DFT results

* single K atom on free-standing ML 1H-MoTe<sub>2</sub> with one empty Te column, adatom at its adsorption site, supercell with 61 sheet atoms: r2SCAN+rVV10 highest filled level relative to the vacuum (on the atom's side) -4.09 eV, lowest empty level relative to the vacuum (on the atom's side) -3.49 eV
* amorphous In-Ga-Zn oxide (In:Ga:Zn = 1:4:1), Ga atom (bonded to 4 O; 2.77 Å from the defect) at an O vacancy (charge +2; the missing O was bonded to 1 In and 2 Ga; nearest metals In at 2.2 Å, Ga at 2.7 Å, Ga at 2.8 Å, In at 3.3 Å and Ga at 3.5 Å): DFT-r2SCAN (remark: not checked against measurements; a learned potential made the glass; without the cell's charged background, about 0.2 eV higher per unit of positive charge; with the core hole its sign may differ) initial-state Ga 1s binding-energy shift (relative to its element's mean in the defect-free film) 0.93 eV, initial-state Ga 1s binding-energy shift (relative to the same atom without the defect) 0.75 eV